| compound | space group | system | theory | max. displacement of host atoms [Å] |
|---|---|---|---|---|
| ordered Sc0.5Al0.5N | P3m1 | neutral copper at an interstitial site, 36-atom cell | PBEsol | 0.212 |
| CuPt-ordered Ga0.5Al0.5As | - | neutral fluorine at an interstitial site, 28-atom cell | PBEsol | 0.288 |
| Hf2Mo2C3 | R3m | neutral oxygen at an interstitial site, 28-atom cell | PBE | 0.187 |
| Ge5Si | Cm | neutral interstitial germanium, under +1% of biaxial strain in the (001) plane, 30-atom cell | PBEsol | 0.183 |
| Ca3GeO | Imma | neutral hydrogen at an interstitial site, 30-atom cell | r2SCAN | 0.157 |
| elemental rhodium | P6_3/mmc | neutral oxygen at an interstitial site, 36-atom cell | PBEsol | 0.305 |
| Sn2Si3C4Ge | P3m1 | neutral antisite germanium on the carbon sublattice (next to 1 Si), 40-atom cell | PBE | 0.475 |
| ZrTaN2 | P-6m2 | neutral carbon at an interstitial site, 36-atom cell | PBEsol | 0.731 |
| cesium monosilicide | Cmcm | neutral boron at an interstitial site, 36-atom cell | PBEsol | 0.786 |
| TaNbCN | P3m1 | neutral C interstitial, 36-atom cell | r2SCAN | 0.102 |
| Cr2O3 | R-3c | neutral O interstitial, 40-atom cell | PBEsol | 0.721 |
| Na3Cl2Br | P-6m2 | neutral copper at an interstitial site, 24-atom cell | PBE | 0.246 |